First-principles data

Q: What does r²SCAN give for AgPd2O3 (space group P-3m1)?
A: The B/G is 3.08, the longitudinal sound velocity is 4.15 km s⁻¹, the speed of sound (transverse waves) is 1.98 km s⁻¹, the Debye sound velocity vD is 2.22 km s⁻¹, the Debye temperature is 279 K and the κph,min is 0.80 W/m·K.

Q: What does r2SCAN+U+rVV10 give for TlAg2MnBr6 (space group R3)?
A: The centroid of the occupied Mn 3d PDOS (EF = 0) is -3.66 eV, the 4p orbital population per Br atom (occupied states) is 5.5 and the centroid of the occupied Br 4p PDOS (EF = 0) is -2.45 eV.